DFT results

Within DFT-PBEsol, SnSe₂O₆ (P2₁/c) (-2.4% biaxial strain in the (100) plane) is found to have a volume of 14.6 Å³/atom.
AlCoMnTa (F4̄3m) was studied in PET-OMat-S+D3(BJ) (machine-learned potential), where its longitudinal speed of sound in a polycrystal equals 6.194 km/s, its transverse speed of sound in a polycrystal equals 3.598 km/s and its elastic Debye temperature equals 509.4 K.
Within PET-OMat-S (machine-learned potential), ZrAg5 (P4/mmm) is found to have a shear modulus (Hill average) of 25.12 GPa, a Young's modulus (Hill average) of 68.76 GPa, an elastic constant C11 of 109.6 GPa, an elastic constant C12 of 74.26 GPa, an elastic constant C13 of 78.54 GPa and an elastic constant C33 of 104.0 GPa.
SrBaK₂I₆ (R3) (-1.5% biaxial strain in the (0001) plane, other dimensions held) was studied in DFT-r2SCAN, where its lowest optical phonon at the zone centre (negative if imaginary) equals 25.11 cm⁻¹, its mean electronic relative permittivity equals 2.955, its long-wavelength refractive index (mean over directions) equals 1.719 and its birefringence (extraordinary less ordinary index) equals 0.002.
Within PET-OMat-S (machine-learned potential), Sn₄Ga₂Au₂SrBa (Amm2) is found to have a bulk modulus of 51 GPa.
Nb₃ZrC₃ (R3m) was studied in DFT-HSE06, where its volume equals 12.8 Å³/atom.
Al₇Pd₅ (I4mm) was studied in SG4, where its density of states within about 0.4 eV of the Fermi level equals 0.328 states/eV per atom.
Within vdW-DF-C09, Ca₃SrO₄ (Pm3̄m) (+1% biaxial strain in the (001) plane) is found to have a volume of 14.8 Å³/atom.